DFT results

PBE+D3(BJ) run on NbW3S5Te3 (space group Cm) finished: mixing energy relative to W4S5Te3 and Nb4S5Te3 in the Cm structure = 4.579 meV atom⁻¹
PBE+D3(BJ) run on Nb3WS5Te3 (space group Cm) finished: mixing energy relative to W4S5Te3 and Nb4S5Te3 in the Cm structure = 6.391 meV atom⁻¹